Calculated properties

[DD-r²SCANH with spin-orbit coupling] PbYCuS₃ in Cmcm, No. 63: DD-r²SCANH direct–fundamental gap difference Eg,dir − Eg = 0.34 eV
[DFT (r2SCAN)] Sr₃Pd₃CdAs₄ in Pmmm, No. 47: magnetic moment = 0.0 μB per atom
[anisotropic Eliashberg theory in PBEsol] CaSnH in P4/nmm, No. 129: Tc obtained by solving the anisotropic Eliashberg equations = 0.6 K
[hybrid DFT (HSE06)] scheelite-type calcium selenate: calculated electronic band gap = 5.8 eV
[DFT (r2SCAN)] MgS₂ in Pnnm, No. 58: mass density = 2.52 g/cc, E_compound − E_competing phases = 43 meV/atom, cohesive energy = 3.61 eV per atom
[r²SCAN+rVV10] NaBa4TlN2 in R-3m: E_f = -0.5 eV per atom
[r²SCAN+rVV10] AlCrO3 in R-3 (remark: or more): maximum eigenvalue of the hole effective-mass tensor = 50 m₀
[DFT (r2SCAN)] CaZnGeO₄ in I-4, No. 82: cell volume per atom = 15 Å^3/atom